tetragonal boron antimonide (P4_2/mnm, tetragonal), under +2.4% shear between [110] and [001] by GGA-PBEsol -> directionally averaged hole effective mass (harmonic mean) 0.292 m₀, strain energy E_s 2.410 meV atom⁻¹, shear stress 1.745 GPa
tetragonal FeAgO4 (I-4, tetragonal) by r²SCAN (remark: doubtful) -> min. Fe–1NN distance 1.640 Å, distance from Fe to its farthest first-shell neighbor 1.640 Å
tetragonal ScPt5As (P4/mmm, tetragonal), using the ScPt5P cell parameters by r²SCAN -> elastic stiffness coefficient c33 361.2 GPa, elastic stiffness coefficient c44 95.04 GPa, ν_VRH 0.338, polycrystalline longitudinal elastic wave velocity v_l 4.776 km/s, transverse wave speed c_T in a polycrystalline solid 2.363 km/s, Debye temperature from elastic wave velocities 316.4 K
tetragonal SrEu4Ag5 (P4/mmm, tetragonal) by r²SCAN -> heat of formation -0.3 eV/atom
MnPd2Co3 (C2/m) by r2SCAN+rVV10 -> electronic DOS in a window of about ±0.2 eV centered on the Fermi energy 0.695 states/eV per atom, spin polarization around the Fermi energy -59.80 %, maximum site-projected spin moment 3.834 μ_B
trigonal NbMn8Co3 (P3m1, trigonal) by SevenNet-l3i5 (machine-learned potential) -> mean atomic volume 12 Å^3/atom
Li5PO5 (C2/m) by HSE -> mean atomic volume 8 Å^3/atom
trigonal LaPtSbO6 (P312, trigonal) by LDA (remark: doubtful) -> m_e* 3.09 m₀